DFT results

HSE06 hybrid DFT gives In₈PoS₇Se₄ [No. 1] (long dopant–dopant distance) a shortest Po···Po pair distance d_min of 6.107 angstrom.